crystal & space group & case & functional & result \\
\hline
W2Si3O12 & Cccm, orthorhombic & - & GGA-PBEsol & energy of formation -2.50 eV/atom \\
Pb4Bi3Fe2Cr3O16 & Cm & - & r2SCAN+U & largest atomic moment 3.75 μB; magnetisation 0.00 T; lead of parallel spins over the best other order -40 meV per magnetic atom \\
cubic magnesium phosphide & - & - & TASK & calculated excess of the least direct gap over the band gap in TASK 0.00 eV \\
AgLiSb & F-43m, cubic & - & r²SCAN & resistivity at 300 K of a square wire 8 nm wide in r2SCAN 25.8 μΩ cm \\
In4S3 & Pnnm, orthorhombic & temperature: 600, bands: hse06, carriers: holes, doping: 19 & AMSET without the carriers' screening of phonons (r2SCAN's bands fitted to HSE06's, with spin-orbit coupling) & mobility of holes at 600 K by AMSET 21 cm²/(V s); mobility of holes at 600 K by AMSET along the second-best axis 17 cm²/(V s); share of polar phonons in the pure crystal's scattering of holes at 600 K 94 %; rate at which polar phonons scatter holes in the pure crystal at 600 K 188.2 per ps; mobility with 10¹⁹ holes per cm³ at 600 K by AMSET 19 cm²/(V s); conductivity with 10¹⁹ holes per cm³ at 600 K by AMSET 31 S/cm \\
InMgSbSe(010) surface & Pmn21, orthorhombic & - & r2SCAN+rVV10 & surface energy 0.47 J/m2 \\
AuAg2Ge2Si3P6 & I-42m, tetragonal & - & r²SCAN & energy of formation -0.16 eV/atom \\
Sn2K2S3 & I213, cubic & - & r2SCAN+rVV10 & density 3.13 g/cm³; energy above competing phases 46 meV/atom; cohesive energy 3.49 eV/atom \\